| Crystal | Symmetry | Case | Functional | Remark | Highest phonon wavenumber at q = 0 (without LO–TO splitting) [cm-1] |
|---|---|---|---|---|---|
| SrGaPO | P3m1 | - | PET-MAD-S 1.6 (machine-learned potential) | without LO-TO splitting | 573 |
| monoclinic BaN2 | C2/c | - | HSE | without LO-TO splitting | 1679 |
| tetragonal O2SbY2 | I4/mmm | keeping the Y2BiO2 lattice | MACE-MPA-0 (machine-learned potential) | without LO-TO splitting | 486 |
| PdSeO3 | P21/m | -2.4% biaxial strain in the (001) plane, other dimensions held | r²SCAN+rVV10 | without LO-TO splitting | 774 |
| cubic AsCu3Se4 | P-43m | at 1.5 GPa | r²SCAN | without LO-TO splitting | 221 |
| HfZr4Zn3 | P4/mmm | - | GGA-PBEsol | without LO-TO splitting | 192 |
| tetragonal CsI3Pb | I4/mcm | - | r²SCAN | without LO-TO splitting | 115 |
| cubic AlCu | Pm-3m | +0.8% (001) biaxial strain | r²SCAN | doubtful: the k-mesh, or the interpolation on it, may be too coarse; without LO-TO splitting | 269 |
| cubic BaPdY3 | Pm-3m | - | PET-OMAD-S (machine-learned potential) | without LO-TO splitting | 195 |
| tetragonal InLuScZn | I4/mmm | -3% (110) biaxial strain | r²SCAN | without LO-TO splitting | 215 |
| tetragonal AgGa4InS4Se4 | P-42m | +2.25% shear, axes [110] and [001] | GGA-PBEsol | without LO-TO splitting | 337 |
| monoclinic Br2Cs2I4NaRh | C2/m | - | MACE-MPA-0+D3(BJ) (machine-learned potential) | without LO-TO splitting | 219 |